Computed values

Within r2SCAN, Sr2UNpN6 (space group C2/m, monoclinic) is found to have an interband ε2 (3 eV) of 5.7 and an interband ε2 (5 eV) of 7.7.